Compound & Case & Method & Hirshfeld partial charge on the Cu atom of the first reactant [e] & R_N–O (reacting bond in reactant 2) [Å] & Mayer bond order of the reacting N-O bond in the second reactant & Hirshfeld partial charge on N at the reaction site of the second reactant [e] \\
\hline
the gas-phase oxygen transfer Cu(acac) + N2O → CuO(acac) + N2 & acac: acetylacetonate & ωB97X-D3(BJ) & 0.41 & 1.18 & 1.74 & 0.22 \\